Calculated properties

Formula	Symmetry	Case	Theory	Remark	Binding energy of the solute–vacancy pair (positive values mean binding) [eV]
ZrC	Fm-3m	Ni migration by the vacancy mechanism, on C's site, paired with a vacancy of C	r2SCAN	not checked against measurements	0.15